Simulation summary

Compound, Space group, Theory, "Height above the crystal of the lowest other structure found, as a learned potential alone relaxes both [meV per atom]"
Cs3CuO3, P-62m, the learned potential PET-OMATPES, -23
Cs2CuO2, Immm, the learned potential PET-OMATPES, 37
LiGdN2H2, R-3m, the learned potential PET-OMATPES, -10
LaPaO4, I4_1/amd, the learned potential PET-MAD, -28